Crystal  Symmetry  System  Method  Remark  Result  experimental value
Y₃RhO₆  No. 148  -  r2SCAN  without LO-TO splitting  highest optical phonon frequency at Γ 620 cm⁻¹  -
Ca3Si2O6(OH)2·2H2O  Cc  -  r2SCAN  -  high-frequency dielectric constant 2.70; ionic permittivity 5.34; refractive index 1.64; birefringence Δn 0.017; below-gap reflectance 0.059; electronic polarizability 18.4 Å³ per formula unit  refractive index 1.62 (afwillite, at 589 nm)
CaSn₂Te₃  No. 71  -  r²SCAN+rVV10  -  heat capacity per unit mass at constant volume and 298 K 0.222 J/(g K)  -
YSc₂N₃  No. 71  T = 300 K  r2SCAN  -  median mean free path of heat carriers 30 nm; median heat-carrier speed 4.6 km/s; median heat-carrier lifetime 5.3 ps  -